Computed values

Crystal, Space group, System, Theory, Result
monoclinic Mg2GaPN4(010) slab, Pc, against: CdTe, band alignment in G0W0 (on r²SCAN's bands), ionisation energy by G0W0 6.56 eV; electron affinity by G0W0 1.08 eV; barrier for electrons from CdTe by G0W0 at the most stable face 3.41 eV; barrier for holes from CdTe by G0W0 at the most stable face 0.26 eV; limiting barrier from CdTe by G0W0 0.26 eV
orthorhombic K2GeAs2(010) slab, Ibam, -, band alignment in G0W0 (on r²SCAN's bands), ionisation energy by G0W0 3.80 eV; electron affinity by G0W0 at the most stable face 1.83 eV